DFT results

Cu (111), bare, reaction Hf(NMe2)4 → C8H23HfN4* + H* (by C-H scission; Hf(NMe2)4 = tetrakis(dimethylamido)hafnium) at a full inhibitor layer of benzenethiol (bound by PhSH → C6H5S* + ½ H2; 5.4 per nm²), less one molecule per cell,, 10 Pa gas pressure, 1.48 nm² cell
functional: transition-state theory on rev-vdW-DF2//r2SCAN+rVV10
remark: not checked against measurements; a higher saddle may lie on the way; a product has no bond to the surface, and might desorb; a surface atom is drawn up, over an unknown barrier; an unconfirmed saddle; assumes that the H is carried off; the inhibitors move aside, over an unknown barrier; with estimated vibrations
lg(r_net / s⁻¹) per site, competing pathways excluded, T = 150 °C: -34.4
lg(r_net / s⁻¹) per site, competing pathways excluded, T = 250 °C: -28.9
lg(r_net / s⁻¹) per site, competing pathways excluded, T = 350 °C: -25.1

W (110), bare, reaction MoCl5 → MoCl5* (between the inhibitors) at a full inhibitor layer of butylamine (bound by BuNH2 → C4H10N* + ½ H2; 6.1 per nm²), less one molecule per cell,, 10 Pa gas pressure, 1.48 nm² cell
functional: transition-state theory on r2SCAN+rVV10
remark: not checked against measurements; from a constrained structure, not a true saddle; the adsorbed precursor is ionized, so this holds only at about one per cell; the top may be a constrained point on the way into the layer; with estimated vibrations
lg(r_net / s⁻¹) per site, competing pathways excluded, T = 250 °C: 4.1
lg(r_net / s⁻¹) per site, competing pathways excluded, T = 400 °C: 4.1
lg(r_net / s⁻¹) per site, competing pathways excluded, T = 550 °C: 4.0

Mo (110), bare, reaction SiMe3(NHSiMe3) → SiMe3* + NHSiMe3* (SiMe3(NHSiMe3) = hexamethyldisilazane), 10 Pa gas pressure, 1.12 nm² cell
functional: transition-state theory on rev-vdW-DF2//r2SCAN+rVV10
remark: this method missed its lab check on sticking probabilities; crowded by its periodic images; from a constrained structure, not a true saddle; the product can fall back, so it assumes a further step that takes 1 s; with estimated vibrations
lg(r_net / s⁻¹) per site, competing pathways excluded, T = 150 °C: 4.3
lg(r_net / s⁻¹) per site, competing pathways excluded, T = 250 °C: 4.2
lg(r_net / s⁻¹) per site, competing pathways excluded, T = 350 °C: 2.6
lg(r_net / s⁻¹) per site, competing pathways excluded, T = 450 °C: 0.2

methylated amorphous SiO2 (a model of SiOCH), with 2.8 Si-CH3 and 1.4 OH per nm², reaction [C7H5O2]* + Ru(EtCp)2 → EtCp* + [C7H5O2]Ru(EtCp) (Ru(EtCp)2 = bis(ethylcyclopentadienyl)ruthenium) at a full inhibitor layer of benzoic acid (bound by PhCOOH + OH* → C7H5O2* + H2O; 0.7 per nm²), 1.45 nm² cell, gas at 10 Pa
functional: transition-state theory on rev-vdW-DF2//r2SCAN+rVV10
remark: not checked against measurements; a higher saddle may lie on the way; from a constrained structure, not a true saddle; one patch of a glass that a learned potential made; the slab may have a lower form; with estimated vibrations
lg(r_net / s⁻¹) per site, competing pathways excluded, T = 150 °C: -39.9
lg(r_net / s⁻¹) per site, competing pathways excluded, T = 250 °C: -32.5
lg(r_net / s⁻¹) per site, competing pathways excluded, T = 350 °C: -27.5

amorphous HfO2 with 6.7 OH per nm², reaction O-H* + MoO2Cl2 → O-MoO2Cl* + HCl at a full inhibitor layer of butanethiol (bound by BuSH + OH* → C4H9S* + H2O; 3.3 per nm²), less one molecule per cell,, 1.19 nm² cell, gas at 10 Pa
functional: transition-state theory on ωB97M-V//r2SCAN+rVV10
remark: not checked against measurements; one patch of a glass that a learned potential made; with estimated vibrations
lg(r_net / s⁻¹) per site, competing pathways excluded, T = 250 °C: 4.2
lg(r_net / s⁻¹) per site, competing pathways excluded, T = 400 °C: 3.8
lg(r_net / s⁻¹) per site, competing pathways excluded, T = 550 °C: 3.0

amorphous Al2O3 with 7.2 OH per nm², reaction O-H* + Ru(chd)(CO)3 → O-Ru(CO)3(chd·H)* (Ru(chd)(CO)3 = tricarbonyl(1,3-cyclohexadiene)ruthenium), 1.11 nm² cell, gas at 10 Pa
functional: transition-state theory on HSE06-D3(BJ)//r2SCAN+rVV10
remark: r2SCAN+rVV10 missed its lab check on sticking probabilities; a lower path may exist; one patch of a glass that a learned potential made; the product can fall back, so it assumes a further step that takes 1 s; the slab has a lower form; with estimated vibrations
lg(r_net / s⁻¹) per site, competing pathways excluded, T = 150 °C: -16.7
lg(r_net / s⁻¹) per site, competing pathways excluded, T = 250 °C: -16.2
lg(r_net / s⁻¹) per site, competing pathways excluded, T = 350 °C: -15.8
lg(r_net / s⁻¹) per site, competing pathways excluded, T = 450 °C: -15.6

bare Ru(0001), reaction Hf(OtBu)4 → Hf(OtBu)3* + OtBu* (Hf(OtBu)4 = tetrakis(tert-butoxo)hafnium) at a full inhibitor layer of aniline (bound by aniline → C6H6N* + ½ H2; 1.9 per nm²), less one molecule per cell,, 1.57 nm² cell, gas at 10 Pa
functional: transition-state theory on r2SCAN+rVV10
remark: not checked against measurements; the product can fall back, so it assumes a further step that takes 1 s; with estimated vibrations
lg(r_net / s⁻¹) per site, competing pathways excluded, T = 150 °C: 1.5
lg(r_net / s⁻¹) per site, competing pathways excluded, T = 250 °C: 1.1
lg(r_net / s⁻¹) per site, competing pathways excluded, T = 350 °C: -1.7

Si(100)-(2×1):H with one H per dimer atom, reaction [C4H9O3P]H* + HfCl4 → [C4H9O3P]HfCl3* + HCl at a full inhibitor layer of butylphosphonic acid (bound by BuPO3H2 + H* → PC4H10O3* + H2; 5.1 per nm²), less one molecule per cell,, 10 Pa gas pressure, 1.18 nm² cell
functional: transition-state theory on r2SCAN+rVV10
remark: not checked against measurements; from a constrained structure, not a true saddle; the products lie above the transition state; with estimated vibrations
lg(r_net / s⁻¹) per site, competing pathways excluded, T = 150 °C: -1.7
lg(r_net / s⁻¹) per site, competing pathways excluded, T = 250 °C: -1.4
lg(r_net / s⁻¹) per site, competing pathways excluded, T = 350 °C: -1.1

amorphous Si₃N₄ film surface with NH₂ and NH site densities of 4.3 and 4.3 nm⁻², respectively, reaction [C5H7O2]* + Mo(MeCp)(CO)2(NO) → [C5H7O2]Mo(MeCp)(CO)(NO)* + CO (Mo(MeCp)(CO)2(NO) = dicarbonyl(methylcyclopentadienyl)(nitrosyl)molybdenum) at a full inhibitor layer of acetylacetone (enol) (bound by Hacac + NH2* → C5H7O2* + NH3; 3.4 per nm²), less one molecule per cell,, 10 Pa gas pressure, 1.16 nm² cell
functional: transition-state theory on r2SCAN+rVV10
remark: not checked against measurements; an unconfirmed saddle; its edge-sharing tetrahedra may be unusually reactive; one patch of a glass that a learned potential made; the slab has a lower form; with estimated vibrations
lg(r_net / s⁻¹) per site, competing pathways excluded, T = 150 °C: -11.7
lg(r_net / s⁻¹) per site, competing pathways excluded, T = 250 °C: -9.7
lg(r_net / s⁻¹) per site, competing pathways excluded, T = 350 °C: -8.2

Cu2O(100) with 5.6 bridging OH per nm² (a model of copper's native oxide), reaction [C5H7O2]* + HfCl4 → Cl* + [C5H7O2]HfCl3* at a full inhibitor layer of acetylacetone (enol) (bound by Hacac + OH* → C5H7O2* + H2O; 2.8 per nm²), 1.43 nm² cell, gas at 10 Pa
functional: transition-state theory on rev-vdW-DF2//r2SCAN+rVV10
remark: not checked against measurements; a product has no bond to the surface, and might desorb; from a constrained structure, not a true saddle; other bonds change too; the product can fall back, so it assumes a further step that takes 1 s; with estimated vibrations
lg(r_net / s⁻¹) per site, competing pathways excluded, T = 150 °C: -3.2
lg(r_net / s⁻¹) per site, competing pathways excluded, T = 250 °C: -3.6
lg(r_net / s⁻¹) per site, competing pathways excluded, T = 350 °C: -4.9

bare C54-TiSi2(001), reaction Ru(tmm)(CO)3 → Ru(tmm)(CO)2* + CO* (Ru(tmm)(CO)3 = tricarbonyl(trimethylenemethane)ruthenium) at a full inhibitor layer of (dimethylamino)trimethylsilane (bound by SiMe3(NMe2) → SiC3H9* + C2H6N*; 1.3 per nm²), 1.57 nm² cell, gas at 10 Pa
functional: transition-state theory on rev-vdW-DF2//r2SCAN+rVV10
remark: not checked against measurements; from a constrained structure, not a true saddle; the inhibitors move aside, over an unknown barrier; the product can fall back, so it assumes a further step that takes 1 s; the slab has a lower form; with estimated vibrations
lg(r_net / s⁻¹) per site, competing pathways excluded, T = 150 °C: -3.8
lg(r_net / s⁻¹) per site, competing pathways excluded, T = 250 °C: -6.0
lg(r_net / s⁻¹) per site, competing pathways excluded, T = 350 °C: -7.5

hydroxylated monoclinic ZrO2(-111), with 4.5 bridging OH per nm², reaction Si(nPr)(OMe)3 → Si(nPr)(OMe)2* + OMe* (Si(nPr)(OMe)3 = trimethoxy(propyl)silane), 1.33 nm² cell, gas at 10 Pa
functional: transition-state theory on r2SCAN+rVV10
remark: this method missed its lab check on sticking probabilities; includes a rearrangement of the surface; the product can fall back, so it assumes a further step that takes 1 s; with estimated vibrations
lg(r_net / s⁻¹) per site, competing pathways excluded, T = 150 °C: -4.6
lg(r_net / s⁻¹) per site, competing pathways excluded, T = 250 °C: -3.7
lg(r_net / s⁻¹) per site, competing pathways excluded, T = 350 °C: -5.1
lg(r_net / s⁻¹) per site, competing pathways excluded, T = 450 °C: -7.1

TiN(111) with θ(O) = 1 at the next N sites and θ(H) = 1/3 on top of the O, reaction O-H* + Hf(NMe2)4 → O-Hf(NMe2)3* + HNMe2 (with further changes of bonds; Hf(NMe2)4 = tetrakis(dimethylamido)hafnium), 10 Pa gas pressure, 0.93 nm² cell
functional: transition-state theory on r2SCAN+rVV10
remark: this method missed its lab check on sticking probabilities; a lower, reacted state exists; an upper limit; no saddle was found; other bonds change too
lg(r_net / s⁻¹) per site, competing pathways excluded, T = 150 °C: 4.1
lg(r_net / s⁻¹) per site, competing pathways excluded, T = 250 °C: 4.1
lg(r_net / s⁻¹) per site, competing pathways excluded, T = 350 °C: 4.0
lg(r_net / s⁻¹) per site, competing pathways excluded, T = 450 °C: 4.0

amorphous WO₃ surface bearing 4.1 OH groups per square nanometer, a model of the native oxide on W metal, reaction MoOF4 → MoOF3* + F*, 10 Pa gas pressure, 1.46 nm² cell
functional: transition-state theory on HSE06-D3(BJ)//r2SCAN+rVV10
remark: r2SCAN+rVV10 missed its lab check on sticking probabilities; one patch of a glass that a learned potential made; other bonds change too; the product can fall back, so it assumes a further step that takes 1 s; with estimated vibrations
lg(r_net / s⁻¹) per site, competing pathways excluded, T = 150 °C: -6.2
lg(r_net / s⁻¹) per site, competing pathways excluded, T = 250 °C: -7.6
lg(r_net / s⁻¹) per site, competing pathways excluded, T = 350 °C: -8.4
lg(r_net / s⁻¹) per site, competing pathways excluded, T = 450 °C: -9.0

model Ru native oxide: disordered RuO₂ overlayer on Ru(0001), 3.8 OH per nm², reaction MoCl5 → MoCl4* + Cl* at a full inhibitor layer of (dimethylamino)trimethylsilane (bound by SiMe3(NMe2) + H* → SiC3H9* + C2H7N; 2.5 per nm²), 10 Pa gas pressure, 1.57 nm² cell
functional: transition-state theory on optB88-vdW//r2SCAN+rVV10
remark: not checked against measurements; its electronic state is in doubt; one patch of a glass that a learned potential made; the product can fall back, so it assumes a further step that takes 1 s; the top may be a constrained point on the way into the layer; with estimated vibrations
lg(r_net / s⁻¹) per site, competing pathways excluded, T = 250 °C: -11.6
lg(r_net / s⁻¹) per site, competing pathways excluded, T = 400 °C: -12.3
lg(r_net / s⁻¹) per site, competing pathways excluded, T = 550 °C: -12.7

amorphous MoO₃ surface bearing 4.1 OH groups per square nanometer, a model of the native oxide on Mo metal, reaction O-H* + Ru(C6H6)(chd) → O-Ru(chd)(C6H6·H)* (Ru(C6H6)(chd) = (benzene)(1,3-cyclohexadiene)ruthenium), 10 Pa gas pressure, 1.46 nm² cell
functional: transition-state theory on r2SCAN+rVV10
remark: this method missed its lab check on sticking probabilities; a lower path may exist; from a constrained structure, not a true saddle; its electronic state is in doubt; one patch of a glass that a learned potential made; the product can fall back, so it assumes a further step that takes 1 s; with estimated vibrations
lg(r_net / s⁻¹) per site, competing pathways excluded, T = 150 °C: -13.8
lg(r_net / s⁻¹) per site, competing pathways excluded, T = 250 °C: -8.8
lg(r_net / s⁻¹) per site, competing pathways excluded, T = 350 °C: -6.4
lg(r_net / s⁻¹) per site, competing pathways excluded, T = 450 °C: -7.2